Simulation summary

## Cl₆KLiMn (space group P312, no. 149)
LDA results
magnetic moment: 0.3 μB/atom

## CrPt4 (space group P-1), -1.2% biaxial strain in the (100) plane
LDA results
magnetic moment: 0.0 μB/atom

## CuGdSTe (space group R3̄m, no. 166), uniaxial strain ∥ [0001]: -1%
HSE results
magnetic moment: 1.8 μB/atom

## CrHfF6 (space group I4/mmm), at 6 GPa
r²SCAN results
magnetic moment: 0.5 μB/atom